## amorphous InGaZnO4 (cooled at 3 K/ps), O atom (bonded to 2 In, 1 Ga and 1 Zn; 3.50 Å from the defect) at an O vacancy (charge +2; the missing O was bonded to 2 Ga and 1 Zn; nearest metals Ga at 1.9 Å, Ga at 2.0 Å, Zn at 2.7 Å, Zn at 2.8 Å and Zn at 3.2 Å)
LAK on r²SCAN geometries results
remark: such values missed their lab check; a learned potential made the glass; the sign means little, as η is near 1
¹⁷O NMR quadrupolar coupling parameter C_Q: -2.23 MHz